Task: estimate the transition-state theory on r²SCAN+rVV10 (no better than guessing on published processes) result for the initial uptake of (cyclopentadienyl)tris(dimethylamido)hafnium after the inhibitor (dimethylamino)trimethylsilane (100 Pa; a layer with a one-molecule gap in each cell wherever it stays) on clean copper (111) versus OH-terminated amorphous HfO₂ (6.7 OH/nm²) (p_precursor = 10 Pa) (remark: this method missed its lab check on sticking probabilities; first steps on ideal surfaces, not a film's selectivity; one patch of a glass that a learned potential made; this approach missed its lab check on selectivity; uptake on Cu(111) may be too high; uptake on HfO2 is rough).
Answer: log10 of the Cu(111)/HfO₂ uptake rate ratio at 150 °C 7.5 and log10 of the Cu(111)/HfO₂ uptake rate ratio at 250 °C 8.1